Calculated properties

According to r²SCAN+rVV10, Cl-adsorbed AlN(10-10) (θ = 2.2 Cl/nm², initially adsorbate-free surface) (surface unit cell of 0.93 nm²) has an E_VBM − E_vac for the upper half of the slab of -6.11 eV and a local LUMO energy in the slab's upper half (vacuum level as zero) of -3.37 eV.
At the HSE06//r²SCAN+rVV10 level, a rearranged form of amorphous SiO2 with F (surface unit cell of 1.45 nm²) (remark: one patch of a glass that a learned potential made) shows an E_VBM − E_vac for the upper half of the slab of -10.05 eV and a local LUMO energy in the slab's upper half (vacuum level as zero) of -1.92 eV.
According to r²SCAN+rVV10, initially clean anatase TiO2(101) after adsorption of 7.8 HBr/nm² (surface unit cell of 1.16 nm²) (remark: a rebuilt layer, which a real surface needn't reach) has an E_VBM − E_vac for the upper half of the slab of -7.40 eV and a local LUMO energy in the slab's upper half (vacuum level as zero) of -5.94 eV.
According to r²SCAN+rVV10, fluorine-modified α-MoO3(010) (3.1 O/nm² of the bare surface replaced, each by 2 F) (surface unit cell of 1.29 nm²) (remark: a rebuilt layer, which a real surface needn't reach; the slab may be too thin) has an E_VBM − E_vac for the upper half of the slab of -8.99 eV and a local LUMO energy in the slab's upper half (vacuum level as zero) of -6.60 eV.
According to r²SCAN+rVV10, H-terminated Si(110) (one H per top Si atom) with 4.8 HF per nm² adsorbed (surface unit cell of 1.25 nm²) (remark: a rebuilt layer, which a real surface needn't reach; this method missed its lab check on level shifts) has an E_VBM − E_vac for the upper half of the slab of -6.06 eV and a local LUMO energy in the slab's upper half (vacuum level as zero) of -4.13 eV.
At the HSE06//r²SCAN+rVV10 level, fluorinated wurtzite ZnO(0001) (5.6 bridging F/nm²) after adsorption of 1.8 HF/nm² (surface unit cell of 1.08 nm²) (remark: a rebuilt layer, which a real surface needn't reach; the polar slab has an unscreened field) shows an E_VBM − E_vac for the upper half of the slab of -7.18 eV and a local LUMO energy in the slab's upper half (vacuum level as zero) of -4.26 eV.
At the HSE06//r²SCAN+rVV10 level, Cl-substituted 4H-SiC(0001):OH (initially one OH per top-layer Si, 6.1 OH nm⁻² replaced) (surface unit cell of 0.98 nm²) (remark: on the hexagonally stacked one of this polytype's two terraces; r2SCAN+rVV10 missed its lab check on level shifts; the starting surface has a lower form) shows an E_VBM − E_vac for the upper half of the slab of -7.01 eV and a local LUMO energy in the slab's upper half (vacuum level as zero) of -3.67 eV.
At the HSE06//r²SCAN+rVV10 level, a rearranged form of amorphous Si3N4 with NH2 and NH (surface unit cell of 1.16 nm²) (remark: one patch of a glass that a learned potential made) shows an E_VBM − E_vac for the upper half of the slab of -5.70 eV and a local LUMO energy in the slab's upper half (vacuum level as zero) of -0.82 eV.
According to HSE06//r²SCAN+rVV10, HBr-treated amorphous HfO2 (bare before treatment, 10.0 HBr/nm² adsorbed) (surface unit cell of 1.20 nm²) (remark: a rebuilt layer, which a real surface needn't reach; one patch of a glass that a learned potential made) has an E_VBM − E_vac for the upper half of the slab of -7.84 eV and a local LUMO energy in the slab's upper half (vacuum level as zero) of -3.43 eV.
According to HSE06//r²SCAN+rVV10, a clean MgO(100) slab (surface unit cell of 1.41 nm²) has an E_VBM − E_vac for the upper half of the slab of -6.11 eV and a local LUMO energy in the slab's upper half (vacuum level as zero) of -1.23 eV.
At the HSE06//r²SCAN+rVV10 level, hydroxylated rutile SnO2(110), with 4.7 terminal OH and 4.7 bridging OH per nm², after adsorbing 0.8 HF per nm² (surface unit cell of 1.29 nm²) (remark: sensitive to the slab's thickness) shows an E_VBM − E_vac for the upper half of the slab of -8.49 eV and a local LUMO energy in the slab's upper half (vacuum level as zero) of -5.11 eV.
At the HSE06//r²SCAN+rVV10 level, F-adsorbed InP(110) (θ = 10.9 F/nm², initially adsorbate-free surface) (surface unit cell of 1.47 nm²) (remark: a rebuilt layer, which a real surface needn't reach; r2SCAN+rVV10 missed its lab check on level shifts) shows an E_VBM − E_vac for the upper half of the slab of -6.91 eV and a local LUMO energy in the slab's upper half (vacuum level as zero) of -4.62 eV.
At the HSE06//r²SCAN+rVV10 level, OH-terminated a-InGaZnO4 (rearranged) after substitution of Br for 1.7 OH per nm² (surface unit cell of 1.16 nm²) (remark: one patch of a glass that a learned potential made) shows an E_VBM − E_vac for the upper half of the slab of -7.72 eV and a local LUMO energy in the slab's upper half (vacuum level as zero) of -4.55 eV.
At the r²SCAN+rVV10 level, initially adsorbate-free monoclinic ZrO2(-111) after uptake of 10.5 HBr per nm² (surface unit cell of 1.33 nm²) (remark: a rebuilt layer, which a real surface needn't reach) shows an E_VBM − E_vac for the upper half of the slab of -7.62 eV and a local LUMO energy in the slab's upper half (vacuum level as zero) of -4.73 eV.
At the HSE06//r²SCAN+rVV10 level, a rearranged model of OH-containing a-Al2O3 with HF adsorbed at an areal density of 1.8 nm⁻² (surface unit cell of 1.11 nm²) (remark: a rebuilt layer, which a real surface needn't reach; one patch of a glass that a learned potential made) shows an E_VBM − E_vac for the upper half of the slab of -6.70 eV and a local LUMO energy in the slab's upper half (vacuum level as zero) of -1.48 eV.
According to HSE06//r²SCAN+rVV10, the (010) surface of β-Ga2O3, hydroxylated with 5.8 terminal and 5.8 bridging OH groups per nm², following replacement of 11.6 of these groups per nm² with fluorine atoms (surface unit cell of 1.37 nm²) (remark: a rebuilt layer, which a real surface needn't reach) has an E_VBM − E_vac for the upper half of the slab of -10.49 eV and a local LUMO energy in the slab's upper half (vacuum level as zero) of -5.83 eV.
At the r²SCAN+rVV10 level, GaN(10-10), bare before modification, with each of 2.0 N per nm² replaced by 3 Cl (surface unit cell of 0.99 nm²) shows an E_VBM − E_vac for the upper half of the slab of -7.83 eV and a local LUMO energy in the slab's upper half (vacuum level as zero) of -4.73 eV.
At the HSE06//r²SCAN+rVV10 level, initially bare bixbyite In2O3(111), after replacing 10.1 O per nm² by S (surface unit cell of 1.78 nm²) (remark: a rebuilt layer, which a real surface needn't reach) shows an E_VBM − E_vac for the upper half of the slab of -7.07 eV and a local LUMO energy in the slab's upper half (vacuum level as zero) of -4.35 eV.
According to HSE06//r²SCAN+rVV10, the reconstructed hydroxylated (0001) surface of hexagonal La2O3 with 5.0 of its OH groups per nm² replaced by fluorine (surface unit cell of 1.20 nm²) has an E_VBM − E_vac for the upper half of the slab of -5.91 eV and a local LUMO energy in the slab's upper half (vacuum level as zero) of -0.85 eV.